Computed values

CdTe (F-43m) at a substitutional Sb doping level of 9.0×10²⁰ cm⁻³ (Te-site dopant fraction x = 6.25%), periodic doping, neutral charge state, lattice vectors held at pristine r2SCAN+rVV10 values, SOC off
functional: LAK on r2SCAN geometries
remark: not checked against measurements
Fermi-surface spectral weight of the unfolded band: 61 %
Sb contribution to the band at the Fermi level: 23 %
projection of the pristine host band onto the atom the dopant replaces, at the Fermi surface: 5.2 %